According to LAK with a full core hole on r2SCAN geometries, an O atom (of a hydroxyl; neighbours Zn at 2.05 Å (which has 5 O), Zn at 2.08 Å (5 O), In at 2.34 Å (5 O); H at 0.973 Å; 0.97 Å from the defect) at interstitial H (charge +1; as a hydroxyl; nearest metals Zn at 2.5 Å, Zn at 2.6 Å, In at 2.7 Å, Zn at 2.9 Å and Zn at 3.0 Å) in amorphous InGaZnO4 quenched at 3 K/ps (broadened by 1 eV, energy scale aligned to the experimental peak of ZnO) (remark: not checked against measurements; a learned potential made the glass) has a peak cross-section of the O K-edge absorption (1st of 2 peaks) of 1.50 Mb and a peak cross-section of the O K-edge absorption (2nd of 2 peaks) of 0.50 Mb.